- SrCaCl4 [P4/nmm], 2 + 2 superlattice: LDA (remark: doubtful: it includes the strain energy of another functional's geometry) formation energy per atom -2.7 eV per atom
- BaAlInO4 [P63]: LDA (remark: doubtful: it includes the strain energy of another functional's geometry) formation energy per atom -2.7 eV per atom
- Ru3Ga [I4/mmm]: LDA formation energy per atom 0.0 eV per atom
- WIr3O8 [R-3]: SOGGA formation energy per atom -1.1 eV per atom
- CsNbO3 [R3m]: HSE formation energy per atom -2.4 eV per atom
- PtSe2Br6 [P-1]: HSE06+D3(BJ) formation energy per atom -0.4 eV per atom
- Cs2TiBr6 [Fm-3m]: TM formation energy per atom -1.8 eV per atom; vs experimental value: formation enthalpy = -1553 kJ/mol
- CaLaNiCu [Amm2]: r²SCAN formation energy per atom -0.2 eV per atom